Simulation summary

## α-Hg3S2Cl2
r2SCAN+rVV10, averaged at 300 K results
direction-averaged hole mass: 2.38 m0

## titanite-type TaAlCaO5
a calculation of effective masses (r2SCAN on HSE06's structure, without spin-orbit coupling) results
direction-averaged hole mass: 3.01 m0
DOS effective mass of electrons mde: 1.95 m0
effective electron mass mn* in the direction of lowest mass: 0.56 m0
heaviest principal electron mass: 3.53 m0
interband spacing to the next-higher band at the electron band edge: 0.23 eV
m*_DOS,h: 5.03 m0

## hawleyite (cadmium sulphide)
a calculation of effective masses (r2SCAN on HSE06's structure, without spin-orbit coupling) results
direction-averaged hole mass: 0.88 m0
DOS effective mass of electrons mde: 0.16 m0
effective electron mass mn* in the direction of lowest mass: 0.16 m0
heaviest principal electron mass: 0.16 m0
interband spacing to the next-higher band at the electron band edge: 5.00 eV
m*_DOS,h: 2.38 m0
observed: CdS (P63mc): electron mass = 0.2 m_e (300 K); CdS (phase not stated): hole mass = 0.8 m_e (weighted average)

## Ba3N2H4 [R-3m]
r2SCAN+rVV10, averaged at 300 K results
direction-averaged hole mass: 1.94 m0

## ZnMnCaP2 [P21/m]
r2SCAN, averaged at 300 K results
direction-averaged hole mass: 0.50 m0

## KHSe [R3m]
r2SCAN+rVV10, without spin-orbit coupling, averaged at 300 K results
direction-averaged hole mass: 1.55 m0

## Sn3Ac2RaO10 [P4/mmm]
a calculation of effective masses (r2SCAN on HSE06's structure, without spin-orbit coupling) results
direction-averaged hole mass: 4.83 m0
DOS effective mass of electrons mde: 0.26 m0
effective electron mass mn* in the direction of lowest mass: 0.25 m0
heaviest principal electron mass: 0.30 m0
interband spacing to the next-higher band at the electron band edge: 1.30 eV
m*_DOS,h: 15.77 m0

## PdFeKO4 [P2/m]
r2SCAN, averaged at 300 K results
direction-averaged hole mass: 1.628 m0